DFT results

## CaPdAlSi2 (I-4m2)
LDA results
mean density of states in a window of roughly ±0.2 eV centred on EF: 0.224 states/eV per atom

## Ta5Fe (P4/mmm), (101) facet, slab thickness = 9.1 Å
r2SCAN results
mean density of states in a window of roughly ±0.2 eV centred on EF: 0.798 states/eV per atom
spin polarization P close to the Fermi level: -7.81 %
maximum local spin moment: 1.874 Bohr magnetons

## Fe2Si (P-3m1), (11-20) facet, slab thickness = 3.9 Å
PBEsol+SOC results
mean density of states in a window of roughly ±0.2 eV centred on EF: 0.883 states/eV per atom
maximum local spin moment: 2.013 Bohr magnetons
magnitude of the largest atomic orbital magnetic moment: 0.043 Bohr magnetons

## Au4In (I4/m), (100) facet, slab thickness = 6.6 Å
HSE06 results
remark: doubtful
mean density of states in a window of roughly ±0.2 eV centred on EF: 0.194 states/eV per atom

## Y3Ir2NiAl3 (P-62m), (10-10) facet, slab thickness = 12.0 Å
r2SCAN results
mean density of states in a window of roughly ±0.2 eV centred on EF: 0.744 states/eV per atom

## V2MoMn (Fm-3m), (110) surface, 8.3 Å film
optB86b-vdW results
mean density of states in a window of roughly ±0.2 eV centred on EF: 0.971 states/eV per atom

## Nb6VPd (I4/mmm), (100) facet, slab thickness = 9.1 Å
r2SCAN results
mean density of states in a window of roughly ±0.2 eV centred on EF: 1.032 states/eV per atom

## TiPdNiAu (I-4m2), (100) facet, slab thickness = 7.7 Å
r²SCAN+rVV10 results
mean density of states in a window of roughly ±0.2 eV centred on EF: 0.872 states/eV per atom

## AgSb2F12 (P-1), 2D sheet, 2 layers thick
HSE06+D3(BJ) results
mean density of states in a window of roughly ±0.2 eV centred on EF: 0.258 states/eV per atom

## Pd2Ni3GeSi3 (Amm2), (010) facet, slab thickness = 21.5 Å
r2SCAN results
mean density of states in a window of roughly ±0.2 eV centred on EF: 0.417 states/eV per atom

## Sc3Au2Cu (P4/mmm), (101) surface, 12.6 Å film
HSE12 results
mean density of states in a window of roughly ±0.2 eV centred on EF: 0.367 states/eV per atom

## Hf2MoRu (P4/mmm)
HSEsol results
mean density of states in a window of roughly ±0.2 eV centred on EF: 0.700 states/eV per atom
average band velocity magnitude at EF: 5.984 10⁵ m/s

## TaV2N (C2/m), (001) facet, slab thickness = 5.6 Å
PBEsol+SOC results
mean density of states in a window of roughly ±0.2 eV centred on EF: 0.981 states/eV per atom
maximum local spin moment: 1.113 Bohr magnetons
magnitude of the largest atomic orbital magnetic moment: 0.064 Bohr magnetons

## La6AlTe2 (P-62m)
MS-PBEl results
mean density of states in a window of roughly ±0.2 eV centred on EF: 1.241 states/eV per atom

## BiTeSe4 (P-1)
r²SCAN+D3(BJ) results
mean density of states in a window of roughly ±0.2 eV centred on EF: 0.508 states/eV per atom

## TiNbMo (P3m1)
r2SCAN results
mean density of states in a window of roughly ±0.2 eV centred on EF: 1.106 states/eV per atom
average band velocity magnitude at EF: 3.398 10⁵ m/s

## CsKPt2O4 (Amm2)
HSE06 results
mean density of states in a window of roughly ±0.2 eV centred on EF: 0.443 states/eV per atom

## Sc5Co4Cu (P4/mmm), (110) surface, 8.7 Å film
r²SCAN+rVV10 results
mean density of states in a window of roughly ±0.2 eV centred on EF: 0.833 states/eV per atom

## Ti3GaAl2, thin film exposing the (100) face, approximately 8 Å in thickness, {112}-oriented with respect to the parent tetragonal axes
WC+SOC results
mean density of states in a window of roughly ±0.2 eV centred on EF: 1.226 states/eV per atom

## Sc5Fe (C2/m), (100) facet, slab thickness = 10.2 Å
r2SCAN results
mean density of states in a window of roughly ±0.2 eV centred on EF: 1.103 states/eV per atom

## Ti7Rh (Immm)
vdW-DF2 results
mean density of states in a window of roughly ±0.2 eV centred on EF: 1.431 states/eV per atom

## TiCoPtGa, thin film exposing the (100) face, about 10 Å thick, with indium in place of the outermost gallium
BEEF-vdW results
mean density of states in a window of roughly ±0.2 eV centred on EF: 0.701 states/eV per atom

## Sc3PdNi2 (P4/mmm), (110) facet, slab thickness = 4.5 Å
r2SCAN results
mean density of states in a window of roughly ±0.2 eV centred on EF: 0.729 states/eV per atom

## Zr4Sb2AsP (P-3m1), (11-20) facet, slab thickness = 3.8 Å
r2SCAN results
mean density of states in a window of roughly ±0.2 eV centred on EF: 0.512 states/eV per atom

## Ca2GaAl2 (C2/m), (010) facet, slab thickness = 6.7 Å
HSE06 results
mean density of states in a window of roughly ±0.2 eV centred on EF: 0.314 states/eV per atom

## CuGeP2 (I-42d)
r2SCAN results
mean density of states in a window of roughly ±0.2 eV centred on EF: 0.490 states/eV per atom

## ScPdIn2 (C2/m), (110) facet, slab thickness = 6.7 Å
r²SCAN+D3(BJ) results
remark: doubtful
mean density of states in a window of roughly ±0.2 eV centred on EF: 0.792 states/eV per atom

## Ba2Sr7 (P-3m1), (10-11) facet, slab thickness = 10.5 Å
r2SCAN results
mean density of states in a window of roughly ±0.2 eV centred on EF: 1.534 states/eV per atom

## CoNi2Al2, thin film exposing the (10-11) face, thickness t ≈ 9 Å (ordered-cell indices), In substitution at the outermost Al sites
HSE12s results
mean density of states in a window of roughly ±0.2 eV centred on EF: 0.297 states/eV per atom

## WRu5, thin film exposing the (10-10) face, t_film ≈ 8 Å, surface ∥ parent {11-20}_hex
PBEsol results
mean density of states in a window of roughly ±0.2 eV centred on EF: 1.283 states/eV per atom

## Hf3Zr2Mn (Cmmm), (100) surface, 9.7 Å film
rev-vdW-DF2 results
mean density of states in a window of roughly ±0.2 eV centred on EF: 1.344 states/eV per atom

## Sr3Pt4Ge2 (C2/m), (110) facet, slab thickness = 7.9 Å
HSEsol results
mean density of states in a window of roughly ±0.2 eV centred on EF: 0.378 states/eV per atom